DFT results

Formula, Space group, experiment, Theory, Calculated energy gap [eV]
BiSeBr, P21/m, BiSeBr (Pnma): optical gap = 1.54 eV (light polarised E perpendicular to c), rVV10, 0.88